DFT results

- TiCl4(s), molecular crystal, sp. gr. P21/c, Z(primitive) = 4: rev-vdW-DF2 (remark: this method missed its lab check on differences between like compounds; this functional's sublimation energies depend on the pseudopotentials) magnitude of the static lattice energy (vibrations neglected) 51.5 kJ mol⁻¹, molar sublimation enthalpy Δ_subH_m(298 K) 46.6 kJ mol⁻¹, rigid-molecule static sublimation energy (in-crystal molecular geometry) 51.6 kJ mol⁻¹, energy change on relaxing an isolated molecule from its crystal geometry -0.1 kJ mol⁻¹
- 2H-aluminum nitride, V_Al-O_N complex, charge 0, spin 1, about Cs symmetry, nucleus: Al with 4 N at 1.82 to 1.92 Å, 3.14 Å from the atom with the most spin, mean of 2 alike: PBEsol on HSE06 geometries (remark: the isotropic part lacks core polarization) ²⁷Al Fermi contact coupling A_iso -6.14 MHz, b(²⁷Al) = (A∥ − A_iso)/2 -0.34 MHz
- Sb4 supported on H-capped Si(111), with a single H atom per top-layer Si atom, unreacted on the surface: rev-vdW-DF2 (remark: the same calculation in r2SCAN+rVV10 missed its lab check; the flat form isn't level) energy of the heaped or upright form less the flat-lying form -1.74 eV
- bare Cu(111), ordered monolayer of the thiol C12H26S (R-SH → RS* + ½ H2, R = dodecyl), 3.64 molecules per nm², 1 per cell: r2SCAN+rVV10 on rev-vdW-DF2 geometries (remark: not checked against measurements; without the metal adatoms that real thiolates bind) SAM formation energy per molecule vs the unfunctionalized surface and gas-phase precursor (negative if exothermic) -2.37 eV
- CH3CH* dissociation into CH2CH* and H* on the Si-terminated C49-TiSi2(021) surface (a < c < b): optB88-vdW//rev-vdW-DF2 (remark: not checked against measurements) reaction energy at infinite separation of the adsorbed species -0.13 eV
- MoO2Cl2 adsorbed on Co(0001) precovered with 1 ML H in fcc hollows, intact molecule, surface coverage 1.19 nm^-2: r2SCAN+rVV10 adsorption-induced deformation energy of the surface 0.00 eV, adsorbate deformation energy 0.00 eV, adsorbate-surface interaction energy E_int at the adsorbed geometry -0.45 eV, nonlocal dispersion contribution to the adsorption energy -0.34 eV, ΔZPE of adsorption 0.01 eV, highest harmonic ν̃ of the adsorbate 1027 1/cm
- α-cristobalite SiO2(101) surface with a coverage of 4.9 F/nm², etch step (*O)2SiF2 + FNO(g) → (*O)SiF3 + *ONO (FNO breaking the Si-O back bond; once the site has reacted with 1 HF), 1.63 nm² slab model: RPBE//r2SCAN+rVV10 (remark: not checked against measurements) pre-reaction adsorption energy (negative = favorable) 0.17 eV, energy of reaction (infinitely separated reactants to product) 0.42 eV, reaction energy from separated reactants to product at the most favorable site found 0.26 eV
- aqueous Si-O scission with HF as the etching species (Si(OH)3-OSiH3 cluster for SiO2), 4 extra explicit H2O, [etchant] = 1 M, associative pathway: ωB97M-V/C-PCM//B3LYP-D4 (remark: this method missed its lab check; the change with temperature is unreliable) log₁₀(k_TST/s⁻¹) per bond (80 °C, [etchant] = 1 M) 0.8